Computed values

Mg$_3$Sc$_3$Pd$_2$Au, thin (10$\bar{1}$0)-oriented layer, around 12 Å in thickness, indices relative to the ordered structure's axes, outermost Mg exchanged for In
functional: GAM
D(E) averaged from about 0.2 eV below to about 0.2 eV above E$_F$: 0.802 states/eV per atom

InGeTe$_3$ (010) surface [P2$_1$/m], 10.6 Å thick film
functional: SOGGA
E$_{vac}$ − E$_F$: 4.96 eV

FePd$_2$Cu [P4/mmm]
functional: SevenNet-0 (machine-learned potential)
remark: doubtful: it relaxed to a cell whose proportions differ from the given one's by over 8%
volume: 13.9 Å3/atom

Cs$_2$ZnF$_5$ [P4/mmm]
functional: PBEsol
E$_f$: -2.32 eV per atom

Ag2SnTiS4 [Pmn21], (110) surface, 10.5 Å film
functional: HSE06
CBM depth below vacuum: 3.76 eV

Mn$_{12}$Ge$_5$ [R32], neutral point defect Mn$_{\mathrm{Ge}}$ (10-fold site), Mn-rich environment, 34 atoms per supercell
functional: PBEsol
remark: doubtful
formation energy: 0.54 eV

Pb$_2$CdSTe$_2$ (11$\bar{2}$0) surface [P$\bar{3}$m1], 13.0 Å thick film
functional: HSE06
average nearest-neighbor distance: 2.803 angstrom
vertical distance between the film's topmost and bottommost nuclei: 12.58 angstrom
shortest interatomic distance d$_{min}$: 2.696 angstrom

TiZnIn$_2$ [P4/mmm], point defect Cu$_{\mathrm{Zn}}$, substitution level 1/8
functional: GAM
D(E) averaged from about 0.4 eV below to about 0.4 eV above E$_F$: 0.434 states/eV per atom

ordered Cd$_{0.25}$Zn$_{0.75}$S (11$\bar{2}$0) surface [R3m], 3.9 Å thick film
functional: LDA
ionization potential: 6.28 eV

Hf$_2$NbWC$_4$ (010) surface [C2/m], 4.7 Å thick film
functional: HSE06
calculated band-gap energy: 0.00 eV

ScPt$_2$Zn (10$\bar{1}$0) surface [P6$_3$/mmc], 11.1 Å thick film
functional: HSE06
E$_{vac}$ − E$_F$: 4.09 eV

Zr$_3$Ni$_8$Al [Cm], neutral point defect V$_{\mathrm{Ni}}$ (site 1 of 4), supercell size: 36 atoms
functional: PBEsol
D(E) averaged from about 0.4 eV below to about 0.4 eV above E$_F$: 0.797 states/eV per atom

MgPb3Sn2Te6 [P-1], neutral Sn-on-Te antisite (next to 2 Mg, 3 Pb and 1 Sn), 36-atom cell, from the pure elements
functional: PET-OMat-S (machine-learned potential)
formation energy: 1.85 eV

Ta$_2$NbB$_6$ [P$\bar{3}$1m]
functional: LDA
D(E) averaged from about 0.4 eV below to about 0.4 eV above E$_F$: 0.322 states/eV per atom

BaMgBiF (100) surface [P4/nmm], 11.6 Å thick film
functional: PBEsol+D3
remark: doubtful: it includes the strain energy of another functional's geometry
γ$_{surf}$: 0.84 J/m²

U2N2Te [I4/mmm], C substituting for N, 1 in 10
functional: HSE06
cell spin magnetic moment: 19 μB
maximum spin magnetic moment on a single atom: 1.509 μB